Within r2SCAN meta-GGA, the WMo2(111) surface (space group #69) (top layer a half-occupied layer of W, then Mo) is found to have an isotropic surface stress f (tensile positive) of 2.8 N/m.
The (010) surface plane of Fe3N (triiron nitride) (space group #20) (top layer N, then 2 Fe) was studied in r2SCAN meta-GGA, where its isotropic surface stress f (tensile positive) equals 1.6 N/m.
Within r2SCAN meta-GGA, the rock-salt lutetium monoselenide(110) surface (space group #225) (top layer LuSe, then LuSe) is found to have an isotropic surface stress f (tensile positive) of 1.6 N/m.
Within r2SCAN meta-GGA, the (010) surface of EuCuIn4 (space group Cmcm) (ending in half a plane of In over In) is found to have an isotropic surface stress f (tensile positive) of 0.8 N/m.
Within r2SCAN meta-GGA, the C15 ThMg2(110) surface (top layer a half-occupied layer of Mg, then ThMg) is found to have an isotropic surface stress f (tensile positive) of 0.5 N/m.
the Zn2Sn2Sb3P(100) surface (space group #5) (top layer a half-occupied layer of Sb, then ZnSn) was studied in r2SCAN+rVV10, where its isotropic surface stress f (tensile positive) equals 0.9 N/m.
the wurtzite gallium antimonide(10-10) surface (top layer GaSb, then GaSb) was studied in r2SCAN+rVV10, where its isotropic surface stress f (tensile positive) equals 0.4 N/m.
Within r2SCAN meta-GGA, the Y4In2O(10-1) surface (space group #11) (top layer In, then 3 Y) is found to have an isotropic surface stress f (tensile positive) of 0.4 N/m.
Within r2SCAN meta-GGA, the Sm2BiO2(101) surface (space group #139) (top layer a half-occupied layer of Bi, then O) is found to have an isotropic surface stress f (tensile positive) of 0.6 N/m.
Within r2SCAN meta-GGA, the (100) surface of WP2 (space group Cmc21) (ending in WP2 over WP2) is found to have an isotropic surface stress f (tensile positive) of 1.6 N/m.
Within r2SCAN meta-GGA, the PrCuSn2(010) surface (space group #63) (top layer Sn, then Pr) is found to have an isotropic surface stress f (tensile positive) of 2.6 N/m.
Within r2SCAN+rVV10, the (110) surface plane of IrF5 (iridium pentafluoride) (space group #15) (top layer F, then F and F) is found to have an isotropic surface stress f (tensile positive) of 0.0 N/m.
the Pd3Se(112) surface (space group #63) (top layer Pd, then Se) was studied in r2SCAN meta-GGA, where its isotropic surface stress f (tensile positive) equals 1.8 N/m.
Within r2SCAN meta-GGA, the MoCo2B4(112) surface (space group #71) (top layer B, then CoB) is found to have an isotropic surface stress f (tensile positive) of 4.7 N/m.
Within r2SCAN meta-GGA, the stannite copper cadmium germanium sulfide(110) surface (top layer a half-occupied layer of Cu, then S) is found to have an isotropic surface stress f (tensile positive) of 0.0 N/m.
Within r2SCAN meta-GGA, the (011) surface of YbCuW2O8 (space group P2/c) (ending in half a plane of O over CuO) is found to have an isotropic surface stress f (tensile positive) of -0.3 N/m.
The (210) surface plane of YSi (yttrium monosilicide) (space group #62) (top layer Si, then Y) was studied in r2SCAN meta-GGA, where its isotropic surface stress f (tensile positive) equals 1.3 N/m.
the Ca3PtSi3(010) surface (space group #12) (top layer Ca3PtSi3, then Ca3PtSi3) was studied in r2SCAN meta-GGA, where its isotropic surface stress f (tensile positive) equals 0.9 N/m.
the KTe3O6F(0001) surface (space group #148) (top layer K, then 3 O) was studied in r2SCAN meta-GGA, where its isotropic surface stress f (tensile positive) equals -0.2 N/m.
Within r2SCAN meta-GGA, the (100) surface of CsSb2F7 (space group C2/c) (ending in half a plane of F over SbF) is found to have an isotropic surface stress f (tensile positive) of 0.3 N/m.
the C15 YPt2(110) surface (top layer a half-occupied layer of Pt, then YPt) was studied in r2SCAN meta-GGA, where its isotropic surface stress f (tensile positive) equals 0.5 N/m.
The (101) surface of BaLa2ZnS5 (space group I4/mcm) (ending in half a plane of S over S and La) was studied in r2SCAN meta-GGA, where its isotropic surface stress f (tensile positive) equals 0.1 N/m.
Within r2SCAN meta-GGA, the Y4Co4Ga(001) surface (space group #12) (top layer a half-occupied layer of Ga, then Co) is found to have an isotropic surface stress f (tensile positive) of 1.3 N/m.
Within r2SCAN meta-GGA, the Sc3Ni2RhSn3(10-10) surface (space group #189) (top layer a half-occupied layer of ScRhSn, then Sn) is found to have an isotropic surface stress f (tensile positive) of 1.2 N/m.
the C9H11Cd2NO13(100) surface (space group #2) (top layer H (out of H2O2), then a half-occupied layer of H, HO2 (out of H2O2) and 2 O) was studied in r2SCAN+rVV10, where its isotropic surface stress f (tensile positive) equals 0.3 N/m.
Within r2SCAN meta-GGA, the Pt2ZrIn(110) surface (space group #225) (top layer Pt2ZrIn, then Pt2ZrIn) is found to have an isotropic surface stress f (tensile positive) of 2.5 N/m.
Within r2SCAN+rVV10, the BiAlS3(10-1) surface (space group #14) (top layer S, then S and S) is found to have an isotropic surface stress f (tensile positive) of 0.3 N/m.
The (101) surface plane of RhGe (rhodium germanide) (space group #62) (top layer Ge, then Ge and 2 Rh) was studied in r2SCAN meta-GGA, where its isotropic surface stress f (tensile positive) equals 2.1 N/m.
Within r2SCAN meta-GGA, the (112) surface of Sr5In3 (space group I4/mcm) (ending in half a plane of Sr over Sr) is found to have an isotropic surface stress f (tensile positive) of 0.4 N/m.
the CrB-type niobium monoboride(010) surface (top layer Nb, then B) was studied in r2SCAN meta-GGA, where its isotropic surface stress f (tensile positive) equals 5.7 N/m.
Within r2SCAN meta-GGA, the Ca3Pd2P4(001) surface (space group #12) (top layer P, then Ca) is found to have an isotropic surface stress f (tensile positive) of 0.0 N/m.
the BaSrAg3(021) surface (space group #63) (top layer Ag (out of BaAg), then Ba (out of BaAg) and Ag) was studied in r2SCAN meta-GGA, where its isotropic surface stress f (tensile positive) equals 0.1 N/m.